Relaxed structures from a DFT study of interstitial H near the interface of HfO2/SiO2 on Si(001)

They can include metastable forms and reference structures, such as a clean host or a free molecule. Learned potentials proposed many of the starting structures, and made any amorphous part.

A periodic cell (H5Hf33O130Si122, charge +1), relaxed in r2SCAN:
290
Lattice="10.8885 0 0 0 10.8885 0 1.0762 -0.3654 37.9438" pbc="T T T"
O 2.854 2.75 0.117
O 8.32 8.129 0.159
Si 4.033 3.875 0.286
Si 9.458 9.29 0.256
Si 1.589 1.762 0.42
Si 1.996 7.068 0.386
Si 4.095 9.403 0.403
Si 7.193 6.999 0.478
Si 7.509 1.817 0.559
Si 9.179 3.597 0.594
Si 0.236 8.17 1.54
Si 2.822 0.069 1.599
Si 5.673 2.797 1.645
Si 8.481 0.038 1.704
Si 3.028 5.481 1.718
Si 5.63 8.219 1.73
Si 8.301 5.407 1.775
Si 0.099 2.791 1.851
Si 4.269 1.393 2.965
Si 9.778 6.811 2.986
Si 1.529 9.551 2.991
Si 7.033 9.591 3.037
Si 6.928 4.122 3.146
Si 1.561 4.178 3.069
Si 4.346 6.823 3.12
Si 9.784 1.312 3.184
Si 5.628 0.044 4.374
Si 8.349 2.724 4.428
Si 2.928 2.753 4.368
Si 0.211 5.509 4.432
Si 2.913 8.206 4.376
Si 8.402 8.183 4.359
Si 0.256 -0.034 4.485
Si 5.647 5.483 4.524
Si 1.608 1.386 5.781
Si 6.982 1.379 5.771
Si 4.253 4.095 5.792
Si 9.734 4.106 5.766
Si 1.569 6.862 5.772
Si 7.059 6.85 5.796
Si 9.735 9.512 5.785
Si 4.286 9.557 5.755
Si 8.362 0.011 7.103
Si 0.215 2.742 7.123
Si 5.638 2.743 7.129
Si 2.911 5.485 7.123
Si 5.662 8.204 7.129
Si 2.953 0.03 7.152
Si 8.394 5.463 7.155
Si 0.207 8.174 7.154
Si 4.319 1.389 8.515
Si 9.719 1.372 8.467
Si 1.565 4.127 8.482
Si 7.001 4.094 8.49
Si 4.296 6.82 8.484
Si 9.748 6.819 8.529
Si 1.573 9.539 8.493
Si 7.03 9.559 8.494
Si 11.058 -0.011 9.822
Si 8.35 2.716 9.843
Si 2.958 2.794 9.826
Si 5.696 0.032 9.862
Si 5.65 5.457 9.854
Si 11.103 5.454 9.876
Si 2.953 8.188 9.851
Si 8.371 8.189 9.868
Si 1.568 1.388 11.064
Si 9.69 4.092 11.185
Si 1.589 6.828 11.215
Si 6.993 6.828 11.213
Si 4.358 9.541 11.194
Si 7.031 1.365 11.28
Si 4.32 4.112 11.265
Si 9.709 9.545 11.261
Si 2.971 0.092 12.395
Si 11.067 2.663 12.423
Si 5.68 2.734 12.648
Si 2.969 5.519 12.602
Si 8.348 5.474 12.562
Si 5.685 8.185 12.631
Si 11.112 8.181 12.576
Si 8.333 -0.033 12.693
Si 1.533 4.044 13.708
Si 1.676 9.611 13.743
Si 4.286 1.314 13.926
Si 9.796 1.329 13.919
Si 9.737 6.821 13.932
Si 7.024 4.128 14.007
Si 4.262 6.913 14.049
Si 7.006 9.488 14.157
Si 2.627 2.513 15.056
Si 10.943 5.186 15.07
Si 0.565 0.186 15.161
Si 8.738 2.98 15.164
Si 3.288 8.77 15.213
Si 5.097 10.403 15.241
Si 5.865 5.756 15.305
Si 8.239 7.847 15.459
O 1.574 1.391 15.624
O 9.849 4.089 15.69
O 7.059 6.766 15.782
H 0.842 5.813 16.157
O 3.066 3.329 16.399
O 8.162 2.2 16.486
H 5.363 -0.052 16.645
O 11.201 10.243 16.565
O 5.146 5.357 16.719
O 2.495 8.638 16.684
O 8.907 8.096 16.959
Si 1.286 9.346 17.518
Si 2.585 3.375 17.936
Si 7.863 2.685 17.991
O 6.447 3.47 17.964
O 10.026 5.903 17.995
O 1.06 3.962 18.065
Si 5.307 4.604 18.122
Si 9.794 7.496 18.18
O 11.231 8.233 18.226
O 9.21 3.462 18.5
O 2.668 1.891 18.556
O 3.812 4.201 18.642
Si 10.493 4.477 18.621
O 1.963 10.239 18.695
O 7.538 1.426 18.928
O 5.942 5.534 19.3
Si 2.062 0.748 19.496
O 9.03 7.727 19.636
O 0.565 1.26 19.901
O 6.71 10.031 19.964
Si 7.565 0.512 20.235
O 10.721 4.704 20.206
O 9.144 0.205 20.516
Si 6.376 5.129 20.802
O 2.936 0.575 20.85
Si 10.417 0.997 21.082
O 7.824 4.491 21.111
Si 9.219 7.95 21.226
Hf 6.03 8.734 21.245
O 5.276 4.104 21.454
O 6.364 6.602 21.516
O 7.059 1.214 21.597
O 3.275 5.741 21.706
O 10.36 8.923 21.651
Hf 9.726 4.414 21.805
O 10.051 2.374 21.938
O 4.18 8.211 21.947
O 7.854 8.504 22.037
O 9.347 6.533 22.077
O 2.822 3.131 22.191
Si 3.888 4.333 22.214
O 1.571 7.681 22.169
O 11.108 0.256 22.358
Si 3.029 7.166 22.406
O 5.459 10.216 22.522
Hf 3.113 1.015 22.748
O 11.31 4.777 23.136
Hf 0.709 9.21 23.15
Hf 7.587 6.572 23.3
O 2.619 9.935 23.309
Hf 6.586 0.84 23.478
O 4.869 1.891 23.553
O 1.6 1.769 23.78
O 3.851 4.554 23.879
O 8.869 4.811 23.939
O 6.48 4.959 23.853
Hf 10.436 1.495 23.993
O 8.409 1.929 24.009
Hf 4.506 9.181 24.044
O 3.355 7.209 24.089
O 5.902 7.566 24.06
Hf 1.843 3.78 24.183
Hf 10.456 5.992 24.668
O 8.765 7.388 24.743
O 11.475 7.791 24.671
O 6.278 10.132 24.828
O 10.592 10.542 24.761
Hf 7.525 3.568 25.027
Hf 5.059 5.889 25.006
O 3.766 0.253 25.112
O 10.99 3.036 25.276
O 6.563 1.656 25.522
O 1.388 5.446 25.465
Hf 4.533 2.211 25.692
O 2.705 2.986 25.921
O 5.603 3.995 25.976
Hf 2.157 7.243 26.022
O 3.884 8.699 26.116
O 6.698 6.322 26.375
O 3.776 5.998 26.52
O 9.837 5.945 26.572
Hf 6.814 -0.198 26.708
Hf 8.43 7.449 26.738
H 4.738 8.629 26.686
O 8.523 9.632 26.663
O 1.377 9.124 26.819
Hf 10.497 10.333 26.822
O 1.431 0.754 26.88
O 8.001 3.763 26.911
Hf 3.024 10.534 26.941
O 9.869 1.365 27.03
Hf 0.942 2.703 27.196
O 4.631 1.025 27.385
O 5.915 9.103 27.516
Hf 6.538 4.934 27.946
O 10.11 7.921 27.945
O 1.985 6.893 28.066
O 7.22 1.138 28.19
O 10.382 3.884 28.196
O 2.227 3.817 28.326
Hf 8.858 2.461 28.376
O 4.905 3.78 28.545
Hf 3.445 5.458 28.537
O 8.114 6.174 28.537
Hf 10.037 5.828 28.779
O 5.259 6.472 28.859
O 2.852 9.717 28.867
O 10.663 10.302 28.88
Hf 0.922 8.504 28.983
O 0.916 1.876 29.344
Hf 5.568 1.88 29.251
O 7.314 3.479 29.404
Hf 5.664 8.441 29.429
O 5.383 -0.259 29.823
O 3.671 1.566 29.9
O 11.123 6.953 30.108
Hf 2.32 3.02 30.224
O 9.28 1.874 30.259
O 7.374 8.341 30.253
O 2.864 5.158 30.388
Hf 10.901 0.494 30.592
Hf 3.544 10.441 30.584
O 9.568 4.696 30.72
O 4.357 8.536 30.921
O 1.002 9.387 30.88
O 5.845 2.534 31.253
Hf 7.934 3.264 31.406
O 1.916 0.896 31.631
O 1.044 3.72 31.693
Si 7.721 8.449 31.841
Si 10.57 4.55 31.977
O 3.503 3.433 32.059
O 7.064 4.945 32.05
O 9.187 7.884 32.071
Hf 11.178 7.914 32.151
O 9.884 0.094 32.269
O 2.393 7.25 32.284
O 7.469 9.974 32.289
Si 4.818 2.637 32.524
Hf 2.514 5.223 32.49
O 7.821 1.72 32.609
O 11.226 5.864 32.63
O 6.525 7.606 32.642
O 3.176 9.88 32.741
Si 8.408 0.258 32.921
O 4.224 1.155 32.873
O 4.723 5.997 32.94
Si 2.713 0.518 33.033
Hf 4.038 7.995 33.004
O 9.721 3.643 33.056
Si 6.379 5.979 33.055
O 5.426 3.347 33.853
O 11.163 8.764 33.923
O 1.88 0.82 34.338
O 2.432 5.231 34.436
O 8.246 0.09 34.538
O 7.172 5.898 34.472
Si 9.95 3.477 34.732
O 3.398 7.644 34.839
O 11.482 2.934 35.055
O 8.756 2.539 35.233
O 9.233 7.509 35.211
O 3.463 2.574 35.314
O 9.604 4.954 35.27
Si 5.094 2.824 35.386
Si 10.727 8.177 35.362
O 6.175 1.587 35.508
Si 1.926 2.008 35.46
Si 8.457 6.107 35.462
Si 2.416 6.481 35.466
Si 7.789 1.264 35.557
O 11.793 7.01 35.702
O 5.43 3.831 36.618
O 10.795 9.255 36.597
O 1.835 1.319 36.916
O 2.827 5.908 36.922
O 8.147 0.807 37.05
O 7.83 6.04 36.953
H 5.816 9.604 37.129
H 10.733 3.647 37.202
O 4.092 7.896 37.869

A periodic cell (H5Hf33O130Si122, net moment 1 μB), relaxed in r2SCAN:
290
Lattice="10.8885 0 0 0 10.8885 0 1.0762 -0.3654 37.9438" pbc="T T T"
O 2.862 2.73 0.182
O 8.32 8.1 0.239
Si 9.466 9.251 0.235
Si 4.046 3.85 0.259
Si 2.007 7.026 0.342
Si 1.595 1.729 0.396
Si 4.112 9.373 0.393
Si 7.523 1.779 0.496
Si 7.204 6.949 0.481
Si 9.195 3.57 0.569
Si 0.252 8.133 1.533
Si 2.835 0.041 1.597
Si 5.694 2.761 1.625
Si 8.488 0.014 1.691
Si 3.036 5.453 1.712
Si 5.638 8.184 1.735
Si 0.101 2.755 1.845
Si 8.32 5.362 1.789
Si 4.284 1.367 2.95
Si 9.793 6.78 2.979
Si 1.537 9.521 2.981
Si 7.043 9.565 3.024
Si 1.568 4.146 3.052
Si 6.934 4.082 3.141
Si 4.345 6.796 3.115
Si 9.782 1.285 3.177
Si 5.638 0.019 4.374
Si 2.939 2.726 4.365
Si 8.354 2.695 4.44
Si 0.221 5.477 4.434
Si 2.917 8.182 4.384
Si 8.411 8.156 4.359
Si 5.65 5.452 4.52
Si 0.26 10.826 4.481
Si 1.611 1.361 5.774
Si 6.986 1.351 5.777
Si 4.257 4.071 5.791
Si 9.74 4.081 5.768
Si 1.573 6.834 5.775
Si 7.062 6.824 5.789
Si 4.293 9.536 5.753
Si 9.741 9.487 5.784
Si 8.368 -0.016 7.115
Si 0.222 2.717 7.132
Si 5.641 2.72 7.139
Si 2.916 5.46 7.135
Si 5.668 8.18 7.134
Si 2.956 0.009 7.157
Si 8.397 5.441 7.161
Si 0.21 8.149 7.163
Si 4.316 1.372 8.522
Si 9.722 1.35 8.473
Si 1.567 4.104 8.492
Si 7.004 4.074 8.496
Si 4.301 6.8 8.489
Si 9.747 6.798 8.536
Si 1.575 9.52 8.495
Si 7.032 9.534 8.504
Si 11.062 -0.031 9.837
Si 2.958 2.774 9.849
Si 5.696 0.017 9.874
Si 8.353 2.697 9.859
Si 5.653 5.437 9.87
Si 11.101 5.433 9.892
Si 2.955 8.172 9.861
Si 8.371 8.165 9.889
Si 1.565 1.369 11.084
Si 9.688 4.074 11.203
Si 1.589 6.813 11.22
Si 6.992 6.805 11.233
Si 4.356 9.528 11.201
Si 7.03 1.35 11.292
Si 4.322 4.098 11.281
Si 9.711 9.527 11.274
Si 2.968 0.074 12.424
Si 11.064 2.645 12.455
Si 8.341 5.446 12.597
Si 2.968 5.511 12.618
Si 5.683 8.178 12.644
Si 11.114 8.162 12.594
Si 8.333 -0.048 12.709
Si 5.683 2.722 12.674
Si 1.534 4.037 13.722
Si 1.67 9.594 13.766
Si 4.285 1.304 13.945
Si 9.785 1.312 13.944
Si 9.738 6.803 13.944
Si 7.013 4.109 14.053
Si 4.251 6.925 14.055
Si 7.006 9.474 14.167
Si 2.63 2.517 15.09
Si 10.946 5.175 15.098
Si 0.558 0.171 15.197
Si 8.727 2.947 15.229
Si 5.842 5.766 15.331
Si 3.281 8.777 15.259
Si 5.106 10.402 15.264
Si 8.252 7.839 15.482
O 1.568 1.386 15.597
O 9.851 4.068 15.672
O 7.066 6.757 15.759
H 0.861 5.807 16.164
O 3.056 3.324 16.421
O 8.182 2.166 16.546
O 11.214 10.247 16.592
H 5.394 -0.048 16.657
O 5.068 5.439 16.714
O 2.502 8.669 16.716
O 8.929 8.11 16.945
Si 1.297 9.374 17.593
O 6.474 3.599 17.805
O 10.034 5.92 17.946
Si 7.836 2.745 18.036
Si 2.583 3.382 17.982
O 1.057 3.98 18.055
Si 5.304 4.674 18.123
Si 9.792 7.505 18.208
O 11.235 8.24 18.232
O 9.214 3.495 18.487
O 2.676 1.9 18.583
O 3.822 4.223 18.633
Si 10.497 4.513 18.648
O 1.976 10.279 18.734
O 7.363 1.583 19.018
O 5.955 5.605 19.261
Si 2.082 0.782 19.59
O 8.998 7.744 19.613
O 0.575 1.299 19.916
O 6.637 10.117 19.983
O 10.735 4.793 20.198
Si 7.508 0.583 20.283
O 9.117 0.32 20.363
Si 6.395 5.253 20.792
O 2.952 0.621 20.923
O 7.838 4.586 21.027
Si 10.358 1.073 21.055
Si 9.209 8.037 21.212
O 5.289 4.222 21.409
Hf 5.98 8.873 21.358
O 6.4 6.736 21.459
O 10.398 8.998 21.499
O 3.24 5.797 21.622
O 7.097 1.205 21.697
O 4.124 8.267 21.744
Hf 9.717 4.497 21.82
O 10.004 2.464 21.873
O 7.881 8.631 22.039
O 9.343 6.63 22.07
O 1.546 7.748 22.113
O 2.891 3.18 22.181
Si 3.902 4.428 22.185
O 10.956 0.309 22.349
Si 3.015 7.238 22.316
O 5.32 10.355 22.604
Hf 3.226 1.094 22.86
O 11.296 4.808 23.103
Hf 0.694 9.285 23.088
Hf 7.583 6.712 23.309
O 2.581 10.001 23.308
Hf 6.551 0.88 23.6
O 4.951 2.045 23.616
O 1.588 1.829 23.701
O 3.838 4.701 23.825
O 6.466 5.105 23.759
O 8.858 4.88 23.894
Hf 10.438 1.577 23.985
O 8.4 2.01 24.004
O 3.349 7.284 23.991
O 5.866 7.69 23.978
Hf 1.881 3.843 24.153
Hf 4.407 9.26 24.166
O 11.436 7.872 24.606
Hf 10.43 6.053 24.668
O 10.646 10.629 24.732
O 8.72 7.461 24.777
Hf 7.488 3.64 24.929
O 6.226 10.143 24.906
Hf 5.031 5.997 24.961
O 3.748 0.401 25.092
O 11.041 3.114 25.256
O 1.399 5.521 25.362
O 6.579 1.679 25.598
O 5.61 4.097 25.821
O 2.758 3.043 25.874
Hf 4.624 2.264 26.016
Hf 2.086 7.348 25.961
O 3.672 8.78 26.022
O 6.689 6.278 26.302
O 3.735 6.114 26.521
O 8.595 9.728 26.524
O 9.849 6.037 26.552
O 1.475 0.809 26.84
O 8.048 3.715 26.81
Hf 8.296 7.556 26.794
Hf 10.488 10.439 26.771
Hf 6.775 10.571 26.799
O 1.252 9.131 26.875
Hf 3.005 10.472 26.913
O 9.953 1.474 26.976
Hf 1.011 2.755 27.146
O 4.786 0.624 27.397
O 6.47 8.734 27.602
Hf 6.523 4.793 27.791
O 1.558 6.763 27.924
O 5.109 3.132 27.988
O 9.917 7.968 28.072
O 7.386 1.022 28.204
O 10.434 3.917 28.168
Hf 8.907 2.493 28.326
O 2.349 3.862 28.303
Hf 3.268 5.755 28.512
O 8.092 6.053 28.453
Hf 10.049 5.872 28.68
O 5.315 6.064 28.879
H 3.628 7.666 28.85
O 2.668 9.863 28.91
O 10.605 10.369 28.862
Hf 11.685 8.549 28.968
Hf 5.695 1.666 29.243
O 0.976 1.909 29.324
Hf 5.591 8.11 29.327
O 7.297 3.422 29.367
O 5.413 10.455 29.7
O 3.765 1.528 29.915
O 11.086 6.96 30.139
O 9.315 1.912 30.244
Hf 2.409 3.015 30.158
O 2.933 5.159 30.387
O 7.207 8.024 30.379
Hf 3.608 10.379 30.537
Hf 10.92 0.529 30.56
O 9.543 4.666 30.735
O 0.882 9.383 30.89
O 4.444 8.518 30.989
O 5.858 2.523 31.23
Hf 7.933 3.276 31.341
O 1.948 0.872 31.612
O 1.078 3.719 31.618
Si 10.592 4.511 31.939
Si 7.652 8.385 31.878
O 3.511 3.408 32.07
O 7.082 4.944 32.091
Hf 11.126 7.876 32.101
O 9.138 7.875 32.151
O 7.461 9.965 32.188
O 9.89 0.114 32.252
O 2.383 7.238 32.284
Hf 2.512 5.212 32.436
Si 4.834 2.615 32.492
O 7.823 1.727 32.585
O 11.227 5.822 32.628
Si 8.397 0.247 32.84
O 6.51 7.616 32.84
O 3.188 9.855 32.752
O 4.255 1.143 32.905
Si 2.739 0.496 32.995
O 4.72 5.961 32.952
Hf 4.05 7.98 32.968
O 9.8 3.589 33.063
Si 6.368 5.955 33.097
O 5.442 3.323 33.843
O 11.166 8.705 33.931
O 1.916 0.806 34.321
O 2.428 5.189 34.421
O 8.212 0.047 34.475
O 7.158 5.806 34.532
Si 9.987 3.433 34.704
O 3.407 7.621 34.862
O 11.509 2.904 35.107
O 8.812 2.477 35.243
O 9.616 4.887 35.305
O 9.239 7.443 35.273
Si 10.741 8.111 35.343
Si 1.956 1.976 35.435
O 3.492 2.546 35.368
Si 5.117 2.799 35.352
Si 2.43 6.446 35.423
Si 7.811 1.222 35.497
O 6.202 1.576 35.529
Si 8.465 6.034 35.465
O 11.81 6.969 35.761
O 5.442 3.8 36.618
O 10.785 9.205 36.599
O 1.858 1.276 36.911
O 2.851 5.861 36.905
O 8.163 0.748 37.013
O 7.854 5.971 36.986
H 5.841 9.577 37.13
H 10.79 3.665 37.213
O 4.106 7.868 37.892

A periodic cell (H5Hf33O130Si122, net moment 1 μB), relaxed in r2SCAN:
290
Lattice="10.8885 0 0 0 10.8885 0 1.0762 -0.3654 37.9438" pbc="T T T"
O 2.857 2.74 0.134
O 8.315 8.122 0.186
Si 4.037 3.864 0.276
Si 9.461 9.275 0.252
Si 1.594 1.745 0.411
Si 2.002 7.052 0.366
Si 4.1 9.393 0.403
Si 7.199 6.978 0.483
Si 7.512 1.806 0.556
Si 9.182 3.586 0.593
Si 0.24 8.152 1.531
Si 2.825 0.058 1.6
Si 5.675 2.787 1.641
Si 8.483 0.027 1.702
Si 3.029 5.469 1.71
Si 5.63 8.202 1.729
Si 0.1 2.773 1.845
Si 8.306 5.391 1.784
Si 4.269 1.384 2.963
Si 9.781 6.801 2.986
Si 1.527 9.537 2.985
Si 7.031 9.58 3.033
Si 6.925 4.11 3.147
Si 1.559 4.166 3.06
Si 4.341 6.812 3.117
Si 9.781 1.302 3.183
Si 5.625 0.032 4.372
Si 2.925 2.744 4.364
Si 8.345 2.712 4.429
Si 0.21 5.496 4.43
Si 2.908 8.195 4.374
Si 8.399 8.172 4.356
Si 5.642 5.473 4.522
Si 0.253 10.842 4.481
Si 1.602 1.377 5.777
Si 6.976 1.369 5.771
Si 4.246 4.087 5.79
Si 9.728 4.096 5.764
Si 7.053 6.842 5.793
Si 1.563 6.852 5.771
Si 4.28 9.548 5.752
Si 9.73 9.504 5.783
Si 2.944 0.022 7.149
Si 8.355 0.001 7.103
Si 0.207 2.731 7.121
Si 5.629 2.734 7.127
Si 2.904 5.476 7.123
Si 5.654 8.194 7.127
Si 8.386 5.454 7.152
Si 11.087 8.164 7.152
Si 4.306 1.383 8.513
Si 9.708 1.365 8.467
Si 1.554 4.119 8.481
Si 6.99 4.087 8.488
Si 4.286 6.813 8.484
Si 9.736 6.812 8.527
Si 1.561 9.533 8.49
Si 7.02 9.55 8.493
Si 11.046 -0.019 9.822
Si 8.336 2.71 9.843
Si 2.945 2.787 9.826
Si 2.94 8.182 9.849
Si 5.685 0.027 9.858
Si 5.639 5.448 9.855
Si 11.088 5.445 9.874
Si 8.358 8.179 9.869
Si 1.552 1.384 11.065
Si 9.671 4.089 11.186
Si 1.572 6.822 11.211
Si 6.98 6.819 11.217
Si 4.345 9.539 11.189
Si 7.015 1.36 11.28
Si 4.306 4.105 11.265
Si 9.693 9.537 11.261
Si 2.958 0.09 12.393
Si 11.045 2.657 12.422
Si 2.95 5.512 12.597
Si 8.33 5.465 12.572
Si 5.669 8.183 12.625
Si 11.095 8.173 12.575
Si 8.314 -0.04 12.692
Si 5.664 2.728 12.653
Si 1.509 4.041 13.702
Si 1.658 9.609 13.732
Si 4.265 1.313 13.932
Si 9.771 1.326 13.918
Si 9.72 6.818 13.939
Si 7.002 4.12 14.021
Si 4.24 6.915 14.036
Si 6.985 9.483 14.157
Si 0.542 0.182 15.149
Si 2.601 2.517 15.058
Si 10.923 5.179 15.075
Si 8.713 2.965 15.186
Si 3.26 8.765 15.209
Si 5.073 10.397 15.242
Si 5.834 5.761 15.301
Si 8.22 7.847 15.467
O 1.551 1.386 15.611
O 9.83 4.079 15.681
O 7.038 6.763 15.765
H 0.828 5.801 16.158
O 3.021 3.355 16.388
O 8.153 2.183 16.509
O 11.167 10.227 16.537
H 5.346 -0.062 16.644
O 5.09 5.394 16.704
O 2.455 8.623 16.666
O 8.875 8.101 16.962
Si 1.252 9.343 17.509
Si 2.56 3.391 17.938
O 6.443 3.536 17.893
Si 7.832 2.707 18.007
O 9.994 5.912 17.981
O 1.036 3.981 18.076
Si 5.286 4.643 18.111
Si 9.756 7.502 18.198
O 11.197 8.239 18.22
O 2.659 1.897 18.522
O 9.193 3.468 18.497
O 3.796 4.213 18.627
Si 10.467 4.496 18.64
O 1.94 10.256 18.652
O 7.43 1.49 18.965
O 5.921 5.579 19.273
Si 2.053 0.757 19.474
O 8.99 7.739 19.639
O 11.449 1.284 19.864
O 6.663 10.048 19.961
Si 7.532 0.518 20.239
O 10.684 4.751 20.211
O 9.134 0.238 20.407
O 2.94 0.555 20.804
Si 6.352 5.178 20.786
Si 10.388 1.024 21.029
O 7.787 4.506 21.062
Si 9.153 7.979 21.24
Hf 5.954 8.785 21.284
O 5.242 4.143 21.398
O 6.344 6.634 21.512
O 7.087 1.171 21.639
O 3.176 5.731 21.61
O 10.293 8.957 21.648
Hf 9.671 4.444 21.812
O 4.101 8.196 21.776
O 10.011 2.401 21.876
O 2.788 3.105 22.06
Si 3.816 4.328 22.097
O 9.277 6.562 22.081
O 1.508 7.71 22.11
O 7.801 8.544 22.057
O 11.068 0.279 22.303
Si 2.968 7.174 22.304
O 5.354 10.251 22.552
Hf 3.135 1.014 22.707
O 11.251 4.807 23.108
Hf 0.682 9.236 23.124
Hf 7.539 6.631 23.336
O 2.593 9.954 23.277
Hf 6.563 0.813 23.52
O 4.86 1.916 23.512
O 1.606 1.788 23.72
O 3.799 4.529 23.768
Hf 10.429 1.522 23.936
O 8.829 4.837 23.939
O 6.446 5.002 23.872
O 8.403 1.948 24.001
O 3.302 7.166 23.974
O 5.81 7.578 24.026
Hf 1.789 3.809 24.127
Hf 4.418 9.188 24.134
Hf 10.399 6.022 24.705
O 11.418 7.833 24.65
O 10.656 10.604 24.732
O 8.676 7.42 24.8
O 6.272 10.102 24.849
Hf 4.896 5.872 24.884
Hf 7.475 3.56 25.001
O 3.787 0.281 25.103
O 10.983 3.05 25.226
O 1.359 5.471 25.403
O 6.517 1.683 25.488
Hf 4.485 2.23 25.661
O 2.676 3.056 25.863
O 5.556 4.034 25.969
Hf 2.095 7.306 26.014
O 3.665 8.696 25.984
O 6.514 6.427 26.37
O 3.723 6.021 26.481
O 9.85 6.027 26.606
O 8.627 9.792 26.571
Hf 6.658 -0.257 26.759
H 6.062 7.196 26.785
Hf 8.429 7.7 26.818
Hf 10.546 10.446 26.799
O 1.531 0.782 26.903
O 7.972 3.813 26.876
O 1.298 9.128 26.886
Hf 3.118 10.432 26.935
O 9.964 1.475 27.038
Hf 0.958 2.703 27.146
O 4.637 1.139 27.377
O 6.648 8.679 27.566
Hf 6.502 4.896 27.96
O 10.021 7.962 28.042
O 7.241 1.168 28.149
O 1.906 6.882 28.06
O 10.383 3.915 28.192
O 2.254 3.791 28.311
Hf 8.866 2.492 28.356
Hf 3.382 5.484 28.498
O 8.049 6.173 28.513
O 4.893 3.784 28.585
Hf 9.983 5.85 28.75
O 5.219 6.459 28.806
O 2.796 9.689 28.907
O 10.644 10.342 28.885
Hf 0.872 8.531 28.998
Hf 5.577 1.896 29.183
O 0.92 1.892 29.375
O 7.308 3.503 29.387
Hf 5.766 8.4 29.38
O 5.412 10.528 29.62
O 3.726 1.52 29.929
O 11.074 6.956 30.126
O 9.255 1.885 30.248
Hf 2.358 2.994 30.2
O 2.865 5.158 30.373
O 7.366 8.221 30.377
Hf 3.603 10.389 30.548
Hf 10.903 0.504 30.59
O 9.553 4.672 30.739
O 4.439 8.521 30.924
O 0.936 9.382 30.905
O 5.867 2.517 31.236
Hf 7.934 3.255 31.392
O 1.942 0.867 31.619
O 1.066 3.701 31.672
Si 7.707 8.423 31.943
O 3.525 3.42 32.048
Si 10.586 4.518 31.964
O 7.076 4.945 32.065
Hf 11.163 7.882 32.142
O 9.171 7.867 32.199
O 9.879 0.114 32.278
O 2.403 7.238 32.265
O 7.457 9.974 32.31
Si 4.84 2.622 32.503
Hf 2.523 5.209 32.461
O 7.817 1.73 32.635
O 11.239 5.832 32.628
O 3.214 9.859 32.723
O 6.508 7.605 32.772
Si 8.407 0.263 32.923
O 4.253 1.146 32.884
O 4.727 5.962 32.941
Si 2.743 0.495 33.007
Hf 4.062 7.974 32.973
O 9.758 3.61 33.065
Si 6.378 5.95 33.089
O 5.439 3.334 33.844
O 11.19 8.735 33.933
O 1.918 0.795 34.325
O 2.435 5.215 34.422
O 8.257 0.079 34.546
O 7.185 5.835 34.503
Si 9.977 3.453 34.727
O 3.415 7.629 34.829
O 11.503 2.902 35.07
O 9.25 7.477 35.239
O 8.783 2.524 35.256
O 3.481 2.558 35.328
O 9.635 4.927 35.283
Si 1.95 1.977 35.445
Si 5.108 2.814 35.37
Si 2.436 6.466 35.444
Si 10.747 8.15 35.361
O 6.192 1.584 35.516
Si 8.479 6.069 35.469
Si 7.805 1.256 35.556
O 11.817 6.995 35.731
O 5.435 3.818 36.616
O 10.796 9.235 36.601
O 1.854 1.287 36.908
O 2.857 5.89 36.907
O 7.854 6.003 36.968
O 8.148 0.792 37.055
H 5.824 9.598 37.135
H 10.746 3.645 37.209
O 4.093 7.892 37.875
